Calculated properties

Zn2SSe (#115) (+4.5% (001) biaxial strain) was studied in PBE0@PBE, where its computed electronic band gap equals 3.18 eV.
Within GGA-PBEsol, MgZn2Se3 (#119) is found to have a ρ of 4.589 g/cm3, an average nearest-neighbor distance ⟨dNN⟩ of 2.470 Å, a cell length a of 4.048 Å, a unit cell dimension c of 17.31 Å and a mean distance between the selenium site and the 4 closest atoms of 2.486 Å.
Within EAM (force field), Ag2CuTi (#156) (remark: without LO-TO splitting) is found to have a top zone-centre optical mode of 249 cm⁻¹.
Within LAK, rock-salt SrS (Fm-3m) (-0.5% uniaxial strain along [001]) (remark: doubtful) is found to have a me* of 0.44 m_0.